Simulation summary

PBE predicts that CSi₂N₄ in P2₁/m, no. 11 has a computed band-gap energy of 2.03 eV.